First-principles data

shorted PbTiO₃ FeCAP (P4mm phase, (001) orientation) with RuO₂-terminated SrRuO₃(001) on both sides, 21 cation planes thick, ending in PbO, cubic perovskite SrRuO3 strained to fit the film, abrupt single-domain model, planes counted from the interface that the polarization points away from by r²SCAN+rVV10 (remark: not checked against measurements) → plane-resolved DOS at E = E_F in cation plane no. 1 0.061 per eV per cation, plane-resolved DOS at E = E_F in cation plane no. 2 0.017 per eV per cation, plane-resolved DOS at E = E_F in cation plane no. 3 0.0017 per eV per cation, plane-resolved DOS at E = E_F in cation plane no. 4 0.00045 per eV per cation, plane-resolved DOS at E = E_F in cation plane no. 5 3.4e-05 per eV per cation, plane-resolved DOS at E = E_F in cation plane no. 6 1.5e-05 per eV per cation
amorphous In-Ga-Zn oxide (In:Ga:Zn = 2:1:1), O atom (bonded to 1 In, 1 Ga and 2 Zn; 3.46 Å from the defect) at an O vacancy (charge +2; the missing O was bonded to 3 In and 1 Zn; nearest metals In at 2.2 Å, In at 2.6 Å, Zn at 2.7 Å, In at 2.7 Å and In at 3.3 Å) by LAK on r²SCAN geometries (remark: such values missed their lab check; a learned potential made the glass; includes a lasting rearrangement of the glass) → electric quadrupole coupling constant C_Q of the O-17 nucleus 3.57 MHz